First-principles data

At the optB88-vdW//r2SCAN+rVV10 level, the reaction Mo(cht)(CO)3 → C10H7MoO3* + H* (by C-H scission, on the surface's metal atoms; Mo(cht)(CO)3 = tricarbonyl(cycloheptatriene)molybdenum) at a full inhibitor layer of ethanol (bound by EtOH → C2H5O* + ½ H2; 6.7 per nm²), less one molecule per cell, on bare TiN(100) (1.78 nm² cell) (remark: not checked against measurements; a product has no bond to the surface, and might desorb) shows an energy change of reaction from isolated reactants to adsorbed products of 0.67 eV. According to r2SCAN+rVV10, tricarbonyl(1,3-cyclohexadiene)ruthenium adsorbed on a full inhibitor layer of 3-hexyne (bound by hexyne → C6H9* + ½ H2; 2.7 per nm²), less one molecule per cell, on clean (111) surface of copper (in-plane cell area 1.48 nm²) (remark: not checked against measurements; the inhibitors move aside, over an unknown barrier) has a molecular E_ads, negative for exothermic adsorption of -0.86 eV. According to rev-vdW-DF2//r2SCAN+rVV10, the reaction O-H* + MoO2Cl2 → O-MoO2Cl* + HCl at a full inhibitor layer of (dimethylamino)trimethylsilane (bound by SiMe3(NMe2) + H* → SiC3H9* + C2H7N; 2.3 per nm²), less one molecule per cell, on hydroxylated rutile SnO2(110), with 4.7 terminal OH and 4.7 bridging OH per nm² (1.29 nm² cell) (remark: not checked against measurements; sensitive to the slab's thickness) has a transition-state level, with the zero of energy at the separated reactants of 0.06 eV, a barrier height measured from the adsorbed state of 0.64 eV, a ΔE_TS = E_TS(with inhibitor) − E_TS(without inhibitor), best site on each surface of 0.03 eV, an energy change of reaction from isolated reactants to adsorbed products of -0.25 eV and an E(separated products) − E(separated reactants) of 0.02 eV. At the optB88-vdW//r2SCAN+rVV10 level, the reaction [C2H3O2]* + Mo(MeCp)(CO)2(NO) → [C2H3O2]Mo(MeCp)(CO)(NO)* + CO (Mo(MeCp)(CO)2(NO) = dicarbonyl(methylcyclopentadienyl)(nitrosyl)molybdenum) at a full inhibitor layer of acetic acid (bound by AcOH + OH* → C2H3O2* + H2O; 3.4 per nm²) on amorphous SiO2 with 4.1×10¹⁴ OH/cm² (in-plane cell area 1.45 nm²) (remark: not checked against measurements; from a constrained structure, not a true saddle; one patch of a glass that a learned potential made; the slab has a lower form) shows a transition-state level, with the zero of energy at the separated reactants of 0.60 eV and a barrier height measured from the adsorbed state of 1.56 eV. At the rev-vdW-DF2//r2SCAN+rVV10 level, the reaction WF6 → WF5* + F* at a full inhibitor layer of acetic acid (bound by AcOH → C2H3O2* + ½ H2; 7.4 per nm²), less one molecule per cell, on clean (110) surface of tungsten (in-plane cell area 1.48 nm²) (remark: not checked against measurements; from a constrained structure, not a true saddle; the inhibitors move aside, over an unknown barrier) shows a transition-state level, with the zero of energy at the separated reactants of 1.47 eV and a ΔE_TS = E_TS(with inhibitor) − E_TS(without inhibitor), best site on each surface of 3.05 eV. According to HSE06-D3(BJ)//r2SCAN+rVV10, tricarbonyl(trimethylenemethane)ruthenium adsorbed on hydroxylated (0001) face of hexagonal La2O3 at an areal OH density of 10.0 nm⁻² (in-plane cell area 1.20 nm²) (remark: not checked against measurements; includes a rearrangement of the surface; the slab has a lower form; the surface has many forms, and lower ones may exist) has a molecular E_ads, negative for exothermic adsorption of -0.93 eV. According to optB88-vdW//r2SCAN+rVV10, the reaction HfCl4 → HfCl3* + Cl* at a full inhibitor layer of 1,2-ethanedithiol (bound by ethanedithiol → C2H5S2* + ½ H2; 3.2 per nm²), less one molecule per cell, on clean (0001) surface of ruthenium (in-plane cell area 1.57 nm²) (remark: not checked against measurements; from a constrained structure, not a true saddle) has a transition-state level, with the zero of energy at the separated reactants of -2.35 eV, a barrier height measured from the adsorbed state of 0.20 eV and a ΔE_TS = E_TS(with inhibitor) − E_TS(without inhibitor), best site on each surface of -0.10 eV. At the rev-vdW-DF2//r2SCAN+rVV10 level, the reaction O-H* + Hf(NMe2)4 → O-Hf(NMe2)3* + HNMe2 (Hf(NMe2)4 = tetrakis(dimethylamido)hafnium) at a full inhibitor layer of FC6H4NH2 (bound by FC6H4NH2 + OH* → C6H5NF* + H2O; 3.3 per nm²), less one molecule per cell, on amorphous HfO2 with 6.7×10¹⁴ OH/cm² (in-plane cell area 1.19 nm²) (remark: not checked against measurements; one patch of a glass that a learned potential made) shows a transition-state level, with the zero of energy at the separated reactants of -0.22 eV, a barrier height measured from the adsorbed state of 0.70 eV, a ΔE_TS = E_TS(with inhibitor) − E_TS(without inhibitor), best site on each surface of 1.45 eV, an energy change of reaction from isolated reactants to adsorbed products of -1.18 eV and an E(separated products) − E(separated reactants) of -1.07 eV. At the transition-state theory on r2SCAN+rVV10 level, the reaction Ru(cymene)(chd·H)* + H2 → RuH(cymene)* + chd·H2 on amorphous TiO2 with 4.1 OH per nm², carrying the product of O-H* + Ru(cymene)(chd) → O-Ru(cymene)(chd·H)* (1.46 nm² cell, gas at 10 Pa) (remark: not checked against measurements; a lower path may exist; an approximate top, which may be no true saddle; one patch of a glass that a learned potential made) shows a log10 of the net turnover frequency in s⁻¹ at 150 °C, neglecting competing reactions of -9.7, a log10 of the net turnover frequency in s⁻¹ at 250 °C, neglecting competing reactions of -7.4, a log10 of the net turnover frequency in s⁻¹ at 350 °C, neglecting competing reactions of -5.8 and a log10 of the net turnover frequency in s⁻¹ at 450 °C, neglecting competing reactions of -4.6. According to transition-state theory on rev-vdW-DF2//r2SCAN+rVV10, Mo(CO)6 adsorbed on a full inhibitor layer of trimethoxy(phenyl)silane (bound by SiPh(OMe)3 + H* → SiC8H11O2* + CH4O; 1.8 per nm²), less one molecule per cell, on amorphous Al2O3 with 7.2 OH per nm² (1.11 nm² cell, gas at 10 Pa) (remark: not checked against measurements; one patch of a glass that a learned potential made; the slab has a lower form; with estimated vibrations) has a base-10 logarithm of the equilibrium fractional coverage of the intact adsorbate at 250 °C, without reactions of -7.3. According to optB88-vdW//r2SCAN+rVV10, the reaction Ru(cymene)(chd) → Ru(cymene)* + chd* (Ru(cymene)(chd) = (1,3-cyclohexadiene)(p-cymene)ruthenium) on bare Mo(110) (1.12 nm² cell) (remark: not checked against measurements) has a reaction energy with the products still adsorbed and the surface annealed, referenced to the separated reactants of -4.20 eV. At the r2SCAN+rVV10 level, MoO2Cl2 adsorbed on a full inhibitor layer of butylphosphonic acid (bound by BuPO3H2 → PC4H10O3* + ½ H2; 4.8 per nm²) on bare Pt(111) (1.67 nm² cell) (remark: not checked against measurements) shows a molecular E_ads, negative for exothermic adsorption of -0.78 eV. At the transition-state theory on rev-vdW-DF2//r2SCAN+rVV10 (no better than guessing on published processes) level, the initial uptake of Mo(CO)6 with no inhibitor on bare Mo(110) versus hydroxylated rutile SnO2(110), with 4.7 terminal OH and 4.7 bridging OH per nm² (precursor at 10 Pa) (remark: this method missed its lab check on sticking probabilities; first steps on ideal surfaces, not a film's selectivity; this approach missed its lab check on selectivity; uptake on Mo(110) may be too high) shows a log10 uptake rate on Mo(110) minus log10 uptake rate on SnO2 at 150 °C of 15.5, a log10 uptake rate on Mo(110) minus log10 uptake rate on SnO2 at 250 °C of 13.3 and a log10 uptake rate on Mo(110) minus log10 uptake rate on SnO2 at 350 °C of 11.7. According to transition-state theory on ωB97M-V//r2SCAN+rVV10, tetrakis(dimethylamido)hafnium adsorbed on a full inhibitor layer of octylphosphonic acid (bound by OctPO3H2 + NH2* → PC8H18O3* + NH3; 4.3 per nm²), less one molecule per cell, on amorphous Si3N4 with 4.3 NH2 and 4.3 NH per nm² (1.16 nm² cell, gas at 10 Pa) (remark: not checked against measurements; one patch of a glass that a learned potential made; the reference layer relaxed to a lower form; the slab has a lower form; with estimated vibrations) has a base-10 logarithm of the equilibrium fractional coverage of the intact adsorbate at 250 °C, without reactions of -8.8. According to transition-state theory on rev-vdW-DF2//r2SCAN+rVV10, the reaction MoCl3(μ-O)* + H2 → MoHCl2(μ-O)* + HCl on Si(100)-(2×1), with one H on each dimer atom, carrying the product of MoOCl4 → MoOCl3* + Cl* (opening one of the surface's Si-Si bonds) (at a gas pressure of 10 Pa, in a 1.18 nm² simulation cell) (remark: not checked against measurements; a lower path may exist; other bonds change too; the precursor's own reaction is doubtful) has a log10 of the rate constant of the reverse reaction in s⁻¹ at 250 °C of 9.1. According to transition-state theory on optB88-vdW//r2SCAN+rVV10, the reaction [C4H9S]* + MoCl5 → Cl* + [C4H9S]MoCl4 at a full inhibitor layer of butanethiol (bound by BuSH → C4H9S* + ½ H2; 6.1 per nm²) on clean (0001) surface of cobalt (at a gas pressure of 10 Pa, in a 1.47 nm² simulation cell) (remark: not checked against measurements; a higher saddle may lie on the way; an inhibitor lifts off the surface, over an unknown barrier; from a constrained structure, not a true saddle; includes a rearrangement of the surface; the adsorbed precursor is ionized, so this holds only at about one per cell; the top may be a constrained point on the way into the layer; with estimated vibrations) has an Arrhenius activation energy E_a with the adsorbed state as initial state, T = 400 °C of 2.91 eV and a log10 k_fwd (k_fwd in s⁻¹, adsorbed reactant) at 400 °C of -9.7. At the transition-state theory on r2SCAN+rVV10 level, the reaction Hf(NMe2)4 → Hf(NMe2)3* + NMe2* (Hf(NMe2)4 = tetrakis(dimethylamido)hafnium) at a full inhibitor layer of 3-hexyne (bound by hexyne + H* → C6H11*; 2.7 per nm²), less one molecule per cell, on a-MoO3 surface (4.1 OH nm⁻²) representing the native oxide of molybdenum (at a gas pressure of 10 Pa, in a 1.46 nm² simulation cell) (remark: not checked against measurements; a surface atom is drawn up, over an unknown barrier; from a constrained structure, not a true saddle; one patch of a glass that a learned potential made; with estimated vibrations) shows a log10 of the first-order pre-exponential factor for reaction of the adsorbed species in s⁻¹ at 250 °C of 9.9 and a log10 k_fwd (k_fwd in s⁻¹, adsorbed reactant) at 250 °C of 9.6. At the transition-state theory on optB88-vdW//r2SCAN+rVV10 level, the reaction O-H* + Mo(MeCp)(CO)2(NO) → O-Mo(CO)2(NO)* + MeCpH (Mo(MeCp)(CO)2(NO) = dicarbonyl(methylcyclopentadienyl)(nitrosyl)molybdenum) on amorphous WO3 slab with a surface OH density of 4.1 per nm², modeling the native oxide on tungsten (at a gas pressure of 10 Pa, in a 1.46 nm² simulation cell) (remark: not checked against measurements; one patch of a glass that a learned potential made) shows an Arrhenius activation energy for product desorption into the gas phase at 250 °C of 0.68 eV and a log10 of the desorption rate constant of the gaseous product in s⁻¹ at 250 °C of 11.4. At the transition-state theory on rev-vdW-DF2//r2SCAN+rVV10 level, the reaction RuCpEt(CO)2 → C9H9O2Ru* + H* (by C-H scission, with the H going to the surface's N; RuCpEt(CO)2 = dicarbonyl(cyclopentadienyl)(ethyl)ruthenium) on distorted cubic TaN(100), bare (at a gas pressure of 10 Pa, in a 1.54 nm² simulation cell) (remark: this method missed its lab check on sticking probabilities; a structure isn't fully relaxed; its electronic state is in doubt; the ideal slab's distortion is peculiar to this cell; the product can fall back, so it assumes a further step that takes 1 s; with estimated vibrations) shows a log10 of the net turnover frequency in s⁻¹ at 150 °C, neglecting competing reactions of -10.3, a log10 of the net turnover frequency in s⁻¹ at 250 °C, neglecting competing reactions of -8.3, a log10 of the net turnover frequency in s⁻¹ at 350 °C, neglecting competing reactions of -7.0 and a log10 of the net turnover frequency in s⁻¹ at 450 °C, neglecting competing reactions of -6.0. At the transition-state theory on r2SCAN+rVV10 level, the reaction O-[C4H12NSi]* + Hf(NMe2)4 → O-Hf(NMe2)3* + [C4H12NSi]NMe2 (Hf(NMe2)4 = tetrakis(dimethylamido)hafnium) at a full inhibitor layer of bis(dimethylamino)dimethylsilane (bound by SiMe2(NMe2)2 + H* → SiC4H12N* + C2H7N; 1.9 per nm²) on disordered RuO2 layer on Ru(0001), with 3.8 OH per nm² (a model of ruthenium's native oxide) (at a gas pressure of 10 Pa, in a 1.57 nm² simulation cell) (remark: not checked against measurements; from a constrained structure, not a true saddle; one patch of a glass that a learned potential made; with estimated vibrations) shows a log10 of the first-order pre-exponential factor for reaction of the adsorbed species in s⁻¹ at 250 °C of 13.1 and a log10 k_fwd (k_fwd in s⁻¹, adsorbed reactant) at 250 °C of 2.2. At the optB88-vdW//r2SCAN+rVV10 level, the reaction Ru(tmm)(CO)3 → C7H5O3Ru* + H* (by C-H scission; Ru(tmm)(CO)3 = tricarbonyl(trimethylenemethane)ruthenium) at a full inhibitor layer of aniline (bound by aniline → aniline*; 1.3 per nm²) on clean (111) surface of iridium (in-plane cell area 1.59 nm²) (remark: not checked against measurements; other bonds change too) shows a transition-state level, with the zero of energy at the separated reactants of -2.31 eV, a ΔE_TS = E_TS(with inhibitor) − E_TS(without inhibitor), best site on each surface of -0.22 eV and an energy change of reaction from isolated reactants to adsorbed products of -2.81 eV. According to r2SCAN+rVV10, the reaction MoF6 → MoF5* + F* on Ge(100)-(2×1), with one H on each dimer atom (1.28 nm² cell) (remark: this method missed its lab check on barriers; a structure isn't fully relaxed; an electron probably moves on adsorption; its electronic state is in doubt) has a barrier height measured from the adsorbed state of 1.67 eV. At the optB88-vdW//r2SCAN+rVV10 level, dimethylbis(methylcyclopentadienyl)hafnium adsorbed on bare C54-TiSi2(001) slab (in-plane cell area 1.57 nm²) (remark: not checked against measurements; includes a rearrangement of the surface; the slab has a lower form) shows a molecular E_ads, negative for exothermic adsorption of -1.73 eV. At the rev-vdW-DF2//r2SCAN+rVV10 level, the reaction Ge-H* + MoOCl4 → Ge-MoOCl3* + HCl on Si0.5Ge0.5(100) with Si–Ge dimers each carrying OH on the Si and H on the Ge, the OH alternating sides along the row (in-plane cell area 1.22 nm²) (remark: r2SCAN+rVV10 missed its lab check on barriers; one random arrangement of the alloy) shows a transition-state level, with the zero of energy at the separated reactants of -0.65 eV.